Calculated properties

Q: What does DFT-r2SCAN give for orthorhombic Hf-Zr-Ga compound HfZrGa2 in Amm2?
A: The ΔHf is -0.66 eV per atom.

Q: What does DFT-r2SCAN give for monoclinic Na2HgGe2S6 in Cc?
A: The ΔHf is -0.71 eV per atom.

Q: What does r²SCAN+rVV10 give for orthorhombic cesium neptunium bromide CsNpBr4 in Cmcm?
A: The ΔHf is -1.93 eV per atom.

Q: What does r²SCAN+rVV10 give for C6H16GaNO in P21?
A: The ΔHf is -0.26 eV per atom.

Q: What does DFT-r2SCAN give for orthorhombic cerium platinum hydride CePtH5 in Imm2?
A: The ΔHf is -0.52 eV per atom.

Q: What does DFT-r2SCAN give for monoclinic Cs2Cu(CO3)2 in C2/m?
A: The ΔHf is -1.59 eV per atom.

Task: estimate the DFT-r2SCAN result for orthorhombic W-Co-Ni compound WCoNi2 in Cmcm.
Answer: ΔHf 0.03 eV per atom

Q: What does r²SCAN+rVV10 give for monoclinic NaTcH2Cl8 in C2/m?
A: The ΔHf is -1.00 eV per atom.